DFT results

When Al_Ti in ilmenite NiTiO3 (R-3) (on 1 of 8 sublattice sites) is calculated with DFT-r2SCAN (remark: not the ground state), the a-axis lattice constant is 5.000 Å, the c-axis lattice parameter is 13.64 Å, the average distance from the dopant site to its 6 nearest neighbors is 1.946 Å and the change in cell volume per atom is -1.554 %.